Computed values

aluminum nitride, Al-site Y next to a N self-interstitial, charge state +3 | r2SCAN | N Bader charge (one atom, 1.2 Å from the defect center): -0.92 e | N Bader charge (one atom, 1.4 Å from the defect center): -0.41 e | Al Bader charge (one atom, 2.4 Å from the defect center): 2.39 e | N Bader charge (one atom, 2.5 Å from the defect center): -1.39 e | N Bader charge (one atom, 2.6 Å from the defect center): -2.24 e | average Bader charge of 2 Al atoms 2.7 Å from the defect center: 2.40 e
gallium nitride, Ga-site In next to the Be interstitial, charge state +2 | r2SCAN | N Bader charge (one atom, 0.3 Å from the defect center): -1.84 e | average Bader charge of 2 Ga atoms 2.0 Å from the defect center: 1.58 e | Ga Bader charge (one atom, 2.3 Å from the defect center): 1.60 e | average Bader charge of 2 N atoms 3.0 Å from the defect center: -1.84 e | N Bader charge (one atom, 3.2 Å from the defect center): -1.59 e | average Bader charge of 3 N atoms 3.3 Å from the defect center: -1.60 e